Computed values

HSE06 predicts that a two-dimensional crystal of InScTe₃ (remark: doubtful) has an electron affinity (EA) of 3.54 eV.

AM05 predicts that a two-dimensional crystal of ReVS₄ (-2% biaxial strain in its plane) has an electron affinity (EA) of 4.32 eV.

PBE gives a two-dimensional crystal of tungsten(IV) telluride (WTe₂) an electron affinity (EA) of 3.70 eV.

HSE06@PBE predicts that a two-dimensional crystal of ordered W₀.₇₅Mo₀.₂₅S₁.₇₅Te₀.₂₅ (-2.4% biaxial strain in its plane) (remark: doubtful) has an electron affinity (EA) of 3.14 eV.

PBEsol gives a sheet of MgPbO2 (+1% biaxial strain in its plane) (remark: doubtful) an electron affinity (EA) of 2.37 eV.

optB88-vdW predicts that a two-dimensional crystal of ScSbSeTe₂ (remark: doubtful) has an electron affinity (EA) of 4.72 eV.

HSE06@PBE gives a sheet of SnSSe (+1% biaxial strain in its plane) an electron affinity (EA) of 5.10 eV.

PBEsol gives a two-dimensional crystal of CoPS₄ an electron affinity (EA) of 4.93 eV.